Computed values

[DFT (r2SCAN)] VFe2Ir (P4/mmm, no. 123): ρ = 11.47 g/cm^3, decomposition energy (negative if stable) = 76 meV per atom, cohesive energy per atom = 5.51 eV per atom, density of states at the Fermi level = 0.67 per eV per atom
[DFT (r2SCAN)] Co2Ti3N3 (I4/mmm): ρ = 6.28 g/cm^3, cohesive energy per atom = 6.13 eV per atom, density of states at the Fermi level = 0.35 per eV per atom
[r²SCAN+rVV10] Y7O7Te2Cl2F (R3m, no. 160): ρ = 5.24 g/cm^3, decomposition energy (negative if stable) = 62 meV per atom, cohesive energy per atom = 6.56 eV per atom
[DFT (r2SCAN)] CrFe2P3 (P21/c, no. 14): ρ = 5.93 g/cm^3, decomposition energy (negative if stable) = 51 meV per atom, cohesive energy per atom = 4.27 eV per atom, density of states at the Fermi level = 0.33 per eV per atom
[DFT (r2SCAN)] MoNiIrSi2 (Pnma): ρ = 10.37 g/cm^3, decomposition energy (negative if stable) = 212 meV per atom, cohesive energy per atom = 5.74 eV per atom, density of states at the Fermi level = 0.51 per eV per atom
[r²SCAN+rVV10] BiScSe3 (R-3, no. 148): ρ = 5.99 g/cm^3, decomposition energy (negative if stable) = 74 meV per atom, cohesive energy per atom = 4.11 eV per atom
[r²SCAN+rVV10] Ga2Sn2O5 (Pbcn, no. 60): ρ = 6.08 g/cm^3, decomposition energy (negative if stable) = 39 meV per atom, cohesive energy per atom = 4.83 eV per atom
[DFT (r2SCAN)] Hf2VN4 (Cmcm, no. 63): ρ = 9.75 g/cm^3, decomposition energy (negative if stable) = 114 meV per atom, cohesive energy per atom = 6.74 eV per atom, density of states at the Fermi level = 0.17 per eV per atom
[DFT (r2SCAN)] Ca2ZrO3 (C2/m, no. 12): ρ = 4.36 g/cm^3, decomposition energy (negative if stable) = 61 meV per atom, cohesive energy per atom = 6.12 eV per atom, density of states at the Fermi level = 0.12 per eV per atom
[r²SCAN+rVV10] Sc2BeC2 (I4/mmm, no. 139): ρ = 3.24 g/cm^3, decomposition energy (negative if stable) = 76 meV per atom, cohesive energy per atom = 6.06 eV per atom, density of states at the Fermi level = 0.31 per eV per atom
[r²SCAN+rVV10] In4As2S3 (P1, no. 1): ρ = 4.85 g/cm^3, decomposition energy (negative if stable) = 37 meV per atom, cohesive energy per atom = 3.43 eV per atom
[DFT (r2SCAN)] MnTcO4 (Cmmm, no. 65): ρ = 5.94 g/cm^3, decomposition energy (negative if stable) = 4 meV per atom, density of states at the Fermi level = 0.20 per eV per atom